GeIn$_2$O$_6$Zn (R-3) | DFT-PBEsol (remark: doubtful) | κ$_L$ along the c axis at room temperature: 3.263 W/m-K
MgOSr$_3$ (Pm-3m) | OFR2 | volume per atom: 29 Å^3/atom
N$_2$Ti$_3$Zr (Amm2) | SevenNet-0 (machine-learned potential) (remark: without LO-TO splitting) | highest-frequency Γ mode without LO–TO splitting: 532 cm⁻¹
Cd$_3$SSe$_3$Sn (R3m) | DFT-r2SCAN | near-Fermi-level density of states (DOS, window half-width ≈ 0.2 eV): 0.101 states/eV per atom
PbV$_3$ (Cmcm) | DFT-PBEsol | near-Fermi-level density of states (DOS, window half-width ≈ 0.2 eV): 1.022 states/eV per atom
F$_6$HgLi$_2$Mg (R3) | PET-MAD-S 1.6 (machine-learned potential) | single-crystal elastic constant C44: 24.58 GPa | Poisson's ratio (Voigt–Reuss–Hill average): 0.303 | polycrystalline longitudinal sound velocity: 4.251 km s⁻¹ | v$_t$ (polycrystal): 2.260 km s⁻¹ | Debye temperature from elastic constants: 337.8 K
CdInGa4 (I-4m2) | vdW-DF-cx | volume per atom: 21 Å^3/atom
LaOTiY$_2$ (P4/mmm) | DFT-PBEsol | single-crystal elastic constant C33: 131.3 GPa | single-crystal elastic constant C44: 48.63 GPa | Drude ħω_p (rms average over x, y and z): 3.273 eV | in-plane Drude plasma frequency: 3.156 eV | ħω_p,c: 3.495 eV | orientation-averaged ρλ product: 13.25 10⁻¹⁶ Ω m²